First-principles data

PBE0-D3(BJ)/SMD//B3LYP-D4 run on exchange reaction Zr(OH)3(OHf(OH)3) + H3PO4 → P(O)(OH)2(OHf(OH)3) + Zr(OH)4 in aqueous medium, undissociated species, c = 1 mol/L, pure H2O as implicit solvent only (remark: checked against only a few measurements) finished: Gibbs free energy change for the reaction at 25 °C = -21.6 kJ mol⁻¹
r²SCAN-D4/SMD//B3LYP-D4 run on reaction H2O2 + GeH(GeH3)2(SiH3) → H2O + Ge(OH)(GeH3)2(SiH3) in aqueous solution, undissociated species, c = 1 mol/L, pure H2O as implicit solvent only (remark: checked against only a few measurements) finished: Gibbs free energy change for the reaction at 25 °C = -343.0 kJ mol⁻¹
PBE0-D3(BJ)/SMD//B3LYP-D4 run on reaction H2O2 + SiH(GeH3)(SiH3)2 → H2O + Si(OH)(GeH3)(SiH3)2 in aqueous solution, undissociated species, c = 1 mol/L, pure H2O as implicit solvent only (remark: checked against only a few measurements) finished: Gibbs free energy change for the reaction at 25 °C = -386.8 kJ mol⁻¹
ωB97M-V/SMD//B3LYP-D4 run on reaction H2O2 + GeH(GeH3)2(SiH3) → H2O + GeH(GeH3)(SiH3)(OGeH3) in aqueous solution, undissociated species, c = 1 mol/L, pure H2O as implicit solvent only (remark: checked against only a few measurements) finished: Gibbs free energy change for the reaction at 25 °C = -332.7 kJ mol⁻¹, electronic energy change of the reaction = -345.7 kJ mol⁻¹
ωB97M-V/SMD//B3LYP-D4 run on reaction HF + Ge(OH)(SiH3)3 → GeF(OH)(SiH3)2 + SiH4 in aqueous solution, undissociated species, c = 1 mol/L, pure H2O as implicit solvent only (remark: checked against only a few measurements; the continuum hydrates HF too weakly) finished: Gibbs free energy change for the reaction at 25 °C = -57.8 kJ mol⁻¹, electronic energy change of the reaction = -49.3 kJ mol⁻¹
r²SCAN-D4/SMD//B3LYP-D4 run on reaction HF + Si(OH)2(OSiH3)(CH2CH2CH2NH2) → SiF(OH)2(CH2CH2CH2NH2) + SiH3(OH) in aqueous solution, undissociated species, c = 1 mol/L, pure H2O as implicit solvent only (remark: checked against only a few measurements; the continuum hydrates HF too weakly) finished: Gibbs free energy change for the reaction at 25 °C = -30.9 kJ mol⁻¹
ωB97M-V/SMD//B3LYP-D4 run on reaction HCl + SiH(OSiH3)3 → H2 + SiCl(OSiH3)3 in aqueous solution, undissociated species, c = 1 mol/L, pure H2O as implicit solvent only (remark: checked against only a few measurements) finished: Gibbs free energy change for the reaction at 25 °C = -75.9 kJ mol⁻¹, electronic energy change of the reaction = -74.1 kJ mol⁻¹
ωB97M-V/SMD//B3LYP-D4 run on Si(OH)3(OS(O)2(OH)) → Si(OH)3(OP(O)(OH)2) step in water (H3PO4 consumed, H2SO4 produced), undissociated species, c = 1 mol/L, pure H2O as implicit solvent only (remark: checked against only a few measurements) finished: Gibbs free energy change for the reaction at 25 °C = -7.0 kJ mol⁻¹, electronic energy change of the reaction = -8.0 kJ mol⁻¹